Simulation summary

HfPt2S6 (hafnium platinum sulfide) (P-31m), 2D form, 1 layer
functional: PBE+D3(BJ)
hole mass (harmonic mean over directions): 2.439 m_e

2H-WSSe, 2D form, 3 layers
functional: r2SCAN+D3(BJ)
hole mass (harmonic mean over directions): 1.097 m_e

SnSi2C3 (Imm2)
functional: DFT-LDA
remark: doubtful
hole mass (harmonic mean over directions): 0.502 m_e

HfSSe (C2/m)
functional: r2SCAN+rVV10
hole mass (harmonic mean over directions): 0.314 m_e

W3S4Se2 (Cm), 2D form, 1 layer
functional: PBE+D3(BJ)
hole mass (harmonic mean over directions): 0.453 m_e

Sn3GeS4Se4 (P3m1), 2D form, 1 layer
functional: PBE+D3(BJ)
hole mass (harmonic mean over directions): 0.358 m_e

CsKNaScF6 (Pmmm)
functional: GGA-PBE
remark: doubtful
hole mass (harmonic mean over directions): 2.667 m_e

As2SeS2 (Cm)
functional: rev-vdW-DF2
hole mass (harmonic mean over directions): 0.304 m_e
shear modulus (Hill average): 21.90 GPa
Young's modulus (Hill average): 53.60 GPa
highest zone-centre vibration of the computed cell: 318.0 cm⁻¹
energy of mixing from As2Se3 and As2S3 in the C2/m structure: 9.385 meV/atom
Poisson's ratio (Hill average): 0.224

Al3InBP5 (Cm)
functional: GGA-PBE
remark: doubtful
hole mass (harmonic mean over directions): 0.318 m_e

ZrGeSi4N8 (Pm)
functional: GFN1-xTB (tight binding)
remark: doubtful
hole mass (harmonic mean over directions): 1.728 m_e

Sn2Pb5GeTe2Se6 (Cm)
functional: DFT-LDA
hole mass (harmonic mean over directions): 0.381 m_e

Zr4S6TeSe, 2D form
functional: GFN1-xTB (tight binding)
hole mass (harmonic mean over directions): 0.523 m_e